| Compound | Space group | Case | Functional | E$_{strain}$ [meV per atom] | Shear stress component [GPa] |
|---|---|---|---|---|---|
| CuAlGaS3Br | Cm | +3% shear strain between [001] and [010] | DFT-PBEsol | 1.605 | 0.814 |